Calculated properties

hexagonal Cu3Sn (P63/mmc, #194) / r²SCAN / ΔHf: 0.0 eV/atom [observed: Cu3Sn (phase not stated): formation enthalpy = -8 kcal/mol (298 K)]
monoclinic AgCdInS3 (Cc, #9) / r2SCAN+rVV10 / ΔHf: -0.6 eV/atom
defect chalcopyrite cadmium aluminum selenide / r²SCAN / ΔHf: -1.0 eV/atom
orthorhombic ZrRh (Cmcm, #63) / r²SCAN / ΔHf: -0.9 eV/atom
trigonal scandium tellurate (P321, #150) / HSE06+D3 / ΔHf: -2.7 eV/atom
CrTi2F9 (P-3m1) / r²SCAN / ΔHf: -3.4 eV/atom
ilmenite NaBiO3 (R-3) / HSE06 / ΔHf: -1.1 eV/atom
orthorhombic MnFe2Ge3 (Cmmm, #65) / r²SCAN / ΔHf: 0.0 eV/atom